Calculations on trigonal GdAl₃₄BN₃₆ (space group P3m1) with r²SCAN (remark: the magnetic order is undecided) yield a magnetic moment of 0.10 μ_B/atom.